Simulation summary

r2SCAN run on V2PtGa [P4/mmm] finished: 3d-projected electron count per V site in the occupied bands = 3.9, E_F-referenced center of mass of the occupied V 3d partial DOS = -1.57 eV, 5d-projected electron count per Pt site in the occupied bands = 8.9, E_F-referenced center of mass of the occupied Pt 5d partial DOS = -3.98 eV, 4s-projected electron count per Ga site in the occupied bands = 1.2, E_F-referenced center of mass of the occupied Ga 4s partial DOS = -7.42 eV
r2SCAN run on Mg₂Ru₅GaP₂ [P4/mbm] finished: 3p-projected electron count per P site in the occupied bands = 3.3, E_F-referenced center of mass of the occupied P 3p partial DOS = -5.68 eV
r2SCAN run on CuAg₃In [P1̄] finished: 5p-projected electron count per In site in the occupied bands = 2.7, E_F-referenced center of mass of the occupied In 5p partial DOS = -3.46 eV
r2SCAN+rVV10 run on C₁₂H₁₃Br₂N₃Pd [P1̄] finished: 2p-projected electron count per C site in the occupied bands = 2.7, mean energy of the filled carbon 2p states measured from the valence band edge = -5.07 eV, 4p-projected electron count per Br site in the occupied bands = 5.5, mean energy of the filled bromine 4p states measured from the valence band edge = -1.26 eV
r2SCAN run on Pd2Pt5B2 [P-1] finished: 4d-projected electron count per Pd site in the occupied bands = 9.2, E_F-referenced center of mass of the occupied Pd 4d partial DOS = -2.89 eV, 5d-projected electron count per Pt site in the occupied bands = 8.9, E_F-referenced center of mass of the occupied Pt 5d partial DOS = -3.52 eV, 2p-projected electron count per B site in the occupied bands = 2.4, E_F-referenced center of mass of the occupied B 2p partial DOS = -5.35 eV
r2SCAN+rVV10 run on C₂₆H₃₁NO₄ [P1] finished: 2p-projected electron count per C site in the occupied bands = 2.8, mean energy of the filled carbon 2p states measured from the valence band edge = -5.11 eV, 1s-projected electron count per H site in the occupied bands = 0.7, mean energy of the filled hydrogen 1s states measured from the valence band edge = -5.51 eV, 2p-projected electron count per O site in the occupied bands = 4.3, mean energy of the filled oxygen 2p states measured from the valence band edge = -4.42 eV
r2SCAN run on Ca4AlTi3Si4O19F [P-1] finished: 2p-projected electron count per O site in the occupied bands = 5.1, mean energy of the filled oxygen 2p states measured from the valence band edge = -2.24 eV, 2p-projected electron count per F site in the occupied bands = 5.7, mean energy of the filled fluorine 2p states measured from the valence band edge = -5.19 eV
r2SCAN run on BaRhSn₂Ge [I4mm] finished: 5p-projected electron count per Sn site in the occupied bands = 2.7, E_F-referenced center of mass of the occupied Sn 5p partial DOS = -2.79 eV, 4s-projected electron count per Ge site in the occupied bands = 1.6, E_F-referenced center of mass of the occupied Ge 4s partial DOS = -8.15 eV, 4p-projected electron count per Ge site in the occupied bands = 2.9, E_F-referenced center of mass of the occupied Ge 4p partial DOS = -2.55 eV
r2SCAN run on La₂Pt₄GaAl [P3̄m1] finished: 4s-projected electron count per Ga site in the occupied bands = 1.2, E_F-referenced center of mass of the occupied Ga 4s partial DOS = -7.28 eV, 4p-projected electron count per Ga site in the occupied bands = 2.1, E_F-referenced center of mass of the occupied Ga 4p partial DOS = -3.67 eV, 3p-projected electron count per Al site in the occupied bands = 2.1, E_F-referenced center of mass of the occupied Al 3p partial DOS = -3.61 eV
r2SCAN run on Zr₈C₃N₃S₂ [P3̄m1] finished: 3p-projected electron count per S site in the occupied bands = 4.6, E_F-referenced center of mass of the occupied S 3p partial DOS = -5.40 eV
r2SCAN run on Fe₂Pd₈Au [Immm] finished: 3d-projected electron count per Fe site in the occupied bands = 6.3, E_F-referenced center of mass of the occupied Fe 3d partial DOS = -4.08 eV, 4d-projected electron count per Pd site in the occupied bands = 9.4, E_F-referenced center of mass of the occupied Pd 4d partial DOS = -2.64 eV, 5d-projected electron count per Au site in the occupied bands = 9.7, E_F-referenced center of mass of the occupied Au 5d partial DOS = -4.30 eV
r2SCAN run on Y₂ScCBi [P4/mmm] finished: 4d-projected electron count per Y site in the occupied bands = 2.1, 3d-projected electron count per Sc site in the occupied bands = 1.8, E_F-referenced center of mass of the occupied Sc 3d partial DOS = -2.10 eV, 2p-projected electron count per C site in the occupied bands = 3.4, E_F-referenced center of mass of the occupied C 2p partial DOS = -2.77 eV, 6s-projected electron count per Bi site in the occupied bands = 1.6
r2SCAN run on CaMgF₄ [C2/c] finished: 2p-projected electron count per F site in the occupied bands = 5.8, mean energy of the filled fluorine 2p states measured from the valence band edge = -1.35 eV
r2SCAN+rVV10 run on C₆H₆MnN₄S₂ [P2₁/c] finished: 1s-projected electron count per H site in the occupied bands = 0.6, mean energy of the filled hydrogen 1s states measured from the valence band edge = -6.51 eV, 3p-projected electron count per S site in the occupied bands = 4.3, mean energy of the filled sulfur 3p states measured from the valence band edge = -2.62 eV
r2SCAN run on NdCu₂Ge₂ [I4/mmm] finished: 5d-projected electron count per Nd site in the occupied bands = 2.3, E_F-referenced center of mass of the occupied Nd 5d partial DOS = -2.71 eV, 3d-projected electron count per Cu site in the occupied bands = 9.7, E_F-referenced center of mass of the occupied Cu 3d partial DOS = -3.52 eV, 4s-projected electron count per Ge site in the occupied bands = 1.4, E_F-referenced center of mass of the occupied Ge 4s partial DOS = -9.18 eV
r2SCAN run on CaLaCuGe [F4̄3m] finished: 5d-projected electron count per La site in the occupied bands = 2.4, E_F-referenced center of mass of the occupied La 5d partial DOS = -2.45 eV, 4f-projected electron count per La site in the occupied bands = 0.2, E_F-referenced center of mass of the occupied La 4f partial DOS = -1.50 eV, 3d-projected electron count per Cu site in the occupied bands = 9.8, E_F-referenced center of mass of the occupied Cu 3d partial DOS = -2.97 eV
r2SCAN+U run on NiRhF₆ [Fm3̄m] finished: 3d-projected electron count per Ni site in the occupied bands = 8.1, mean energy of the filled nickel 3d states measured from the valence band edge = -2.96 eV, 4d-projected electron count per Rh site in the occupied bands = 6.6, mean energy of the filled rhodium 4d states measured from the valence band edge = -3.38 eV, 2p-projected electron count per F site in the occupied bands = 5.6, mean energy of the filled fluorine 2p states measured from the valence band edge = -3.88 eV
r2SCAN run on Sr3Au4Al7 [C2/m] finished: 5d-projected electron count per Au site in the occupied bands = 9.6, E_F-referenced center of mass of the occupied Au 5d partial DOS = -5.43 eV, 3p-projected electron count per Al site in the occupied bands = 2.5, E_F-referenced center of mass of the occupied Al 3p partial DOS = -3.06 eV
r2SCAN run on Y₂Pd₆Sb₃ [P6̄2m] finished: 4d-projected electron count per Y site in the occupied bands = 2.0, E_F-referenced center of mass of the occupied Y 4d partial DOS = -2.72 eV, 4d-projected electron count per Pd site in the occupied bands = 9.4, E_F-referenced center of mass of the occupied Pd 4d partial DOS = -3.22 eV, 5s-projected electron count per Sb site in the occupied bands = 1.5, E_F-referenced center of mass of the occupied Sb 5s partial DOS = -10.61 eV
r2SCAN+U run on argentojarosite (AgFe₃(SO₄)₂(OH)₆) finished: 3p-projected electron count per S site in the occupied bands = 1.2, mean energy of the filled sulfur 3p states measured from the valence band edge = -6.99 eV, 2p-projected electron count per O site in the occupied bands = 5.0, mean energy of the filled oxygen 2p states measured from the valence band edge = -3.67 eV
r2SCAN+U run on AgCu₃F₆ [C2/m] finished: 4d-projected electron count per Ag site in the occupied bands = 9.9, mean energy of the filled silver 4d states measured from the valence band edge = -2.33 eV, 3d-projected electron count per Cu site in the occupied bands = 9.4, mean energy of the filled copper 3d states measured from the valence band edge = -3.56 eV, 2p-projected electron count per F site in the occupied bands = 5.7, mean energy of the filled fluorine 2p states measured from the valence band edge = -5.51 eV
r2SCAN+rVV10 run on RbScGeTe₃ [P2₁/m] finished: 4p-projected electron count per Ge site in the occupied bands = 2.3, 5s-projected electron count per Te site in the occupied bands = 1.8, mean energy of the filled tellurium 5s states measured from the valence band edge = -10.77 eV, 5p-projected electron count per Te site in the occupied bands = 4.6, mean energy of the filled tellurium 5p states measured from the valence band edge = -2.22 eV
r2SCAN+U run on Rb2FeF5 [Pnma] finished: 4p-projected electron count per Rb site in the occupied bands = 6.0, mean energy of the filled rubidium 4p states measured from the valence band edge = -7.44 eV, 3d-projected electron count per Fe site in the occupied bands = 5.5, mean energy of the filled iron 3d states measured from the valence band edge = -4.91 eV, 2p-projected electron count per F site in the occupied bands = 5.7, mean energy of the filled fluorine 2p states measured from the valence band edge = -1.88 eV
r2SCAN run on La2NiPt3Sb4 [P-4m2] finished: 5d-projected electron count per Pt site in the occupied bands = 9.1, E_F-referenced center of mass of the occupied Pt 5d partial DOS = -3.96 eV, 5s-projected electron count per Sb site in the occupied bands = 1.6, E_F-referenced center of mass of the occupied Sb 5s partial DOS = -10.14 eV, 5p-projected electron count per Sb site in the occupied bands = 3.4, E_F-referenced center of mass of the occupied Sb 5p partial DOS = -4.09 eV